- bare W(110) surface, reaction [C4H10O3P]H* + Hf(MeCp)2Me(OMe) → [C4H10O3P]Hf(MeCp)2(OMe)* + CH4 (Hf(MeCp)2Me(OMe) = methoxo(methyl)bis(methylcyclopentadienyl)hafnium) at a full inhibitor layer of butylphosphonic acid (bound by BuPO3H2 → PC4H10O3* + ½ H2; 5.4 per nm²), less one molecule per cell,, supercell area 1.48 nm², p_gas = 10 Pa: transition-state theory on optB88-vdW//r2SCAN+rVV10 (remark: not checked against measurements; a spectator ligand has slipped on or left its metal; the reference layer relaxed to a lower form; with estimated vibrations) log10(k_rev/s⁻¹) at 250 °C 7.6